Calculated properties

## Ge(110) bearing one H per top Ge atom, following adsorption of 4.4 HCl per nm², 1.36 nm² surface cell
rev-vdW-DF2//r2SCAN+rVV10 results
remark: a rebuilt layer, which a real surface needn't reach; r2SCAN+rVV10 missed its lab check on level shifts
vacuum potential energy step change from the unmodified surface, relative to the deep-slab potential: 0.95 eV

## initially bare 4H-SiC(11-20), after adsorbing 3.7 HCl per nm², 1.07 nm² cell
r2SCAN+rVV10 results
remark: this method missed its lab check on level shifts
vacuum potential energy step change from the unmodified surface, relative to the deep-slab potential: 0.26 eV